First-principles data

We ran r2SCAN on an In atom (neighbours O at 2.09, 2.11, 2.13, 2.18 and 2.23 Å; nearest metal Zn at 2.97 Å; 2.16 Å from the defect) at an O vacancy with one H 2.5 Å away (charge 0; as H on metal; the missing O was bonded to 3 In; the metals nearest to the vacant site are In at 2.1 Å, In at 2.1 Å, In at 2.2 Å, Zn at 2.9 Å and Ga at 3.5 Å) in amorphous InGaZnO$_4$ generated with a cooling rate of 3 K/ps (remark: a learned potential made the glass; it may ionize in a larger cell; this form is never the stable one in HSE06) and found that its spin-up minus spin-down s-electron count in the atomic PAW sphere is 0.031 electrons, its on-site p spin magnetisation within the PAW radius is 0.028 electrons and its spin-up minus spin-down d occupation in the atom's PAW sphere is 0.007 electrons.